First-principles data

With DFT (r2SCAN), we obtain for Ni at the Σ7 (321)/[-111] symmetric tilt GB in bcc W (solute coverage of one atom per 0.94 nm²) (remark: not checked against measurements) a free-surface segregation energy, ΔE_seg^FS, relative to substitutional solute in bulk W, for the lowest-energy site on either fracture surface (negative = segregation favored) of -1.65 eV.